Compound  Case  Theory  Remark  Result
vacant In site close to the coherent, pseudomorphic In$_{0.5}$Ga$_{0.5}$As/InP(001) interface  3.7 Å deep in InP, measured from interface 1, 4-fold coordinated by P  HSE06 hybrid DFT  one site in one model; a metastable level; this method missed its lab check  vertical level above valence band of In0.5Ga0.5As (charge -2 to -3) 0.87 eV; relaxation energy after the vertical transition (charge -2 to -3) 0.38 eV; vertical level above valence band of In0.5Ga0.5As (charge -3 to -2) 0.29 eV; relaxation energy after the vertical transition (charge -3 to -2) 0.19 eV; mass-weighted displacement ΔQ between the charge states (-2/-3) 4.7 amu^½ Å
gallium vacancy near the interface of Al$_{2}$O$_{3}$ with the As-terminated (001) surface of In$_{0.5}$Ga$_{0.5}$As  IF 1, upper As-terminated (001) In$_{0.5}$Ga$_{0.5}$As face against Al$_{2}$O$_{3}$, depth 5.4 Å in In$_{0.5}$Ga$_{0.5}$As, NN: 4 As  HSE06 hybrid DFT  one site in one model; one charge is only metastable; not converged with the cell's size; this method missed its lab check; includes rebonding  vertical level above valence band of In0.5Ga0.5As (charge -2 to -1) -0.03 eV; relaxation energy after the vertical transition (charge -2 to -1) 0.63 eV; mass-weighted displacement ΔQ between the charge states (-1/-2) 18.5 amu^½ Å